DFT results

PBEsol on r²SCAN+rVV10 geometries predicts that a slab model of the orthorhombic Pca21 Hf0.5Zr0.5O2 (011) surface (free-standing, 5 cation layers) (P_s along c, interleaved Hf and Zr atomic layers, nothing adsorbed) (remark: not checked against measurements; includes the effect of the field from its faces' net charge; it may have no barrier to the lower form; only metastable) has an excess energy per surface area (mean of both faces, relative to the crystal) of 1.667 J/m² and an energy relative to the bulk monoclinic (P21/c) phase of 835.1 meV per cation.
HSE06 on r²SCAN+rVV10 geometries gives a slab model of the orthorhombic Pca21 ZrO2 (011) surface (free-standing, 8 cation layers) (polar axis [001], replacements of 3 O by 2 N, 1 per side per 38 Å² cell) (remark: not checked against measurements; includes the effect of the field from its faces' net charge; it may have no barrier to the lower form; only metastable) an excess energy per surface area (mean of both faces, relative to the crystal and free NH3 and H2O at 0 K) of 3.200 J/m² and an energy relative to the bulk monoclinic (P21/c) phase and free NH3 and H2O at 0 K of 1007.4 meV per cation.
r²SCAN+rVV10 gives a free-standing (101) film of 8 cation layers cut from polar orthorhombic (Pca21) HfO2 (polar axis c, at +3% biaxial strain, bare) (remark: not checked against measurements; includes the effect of the field from its faces' net charge; it may have no barrier to the lower form; only metastable) an excess energy per surface area (mean of both faces, relative to the equally strained crystal) of 2.135 J/m², an energy relative to the bulk monoclinic (P21/c) phase without strain of 757.7 meV per cation and an energy above the lowest structure found for this film of 23 meV per cation.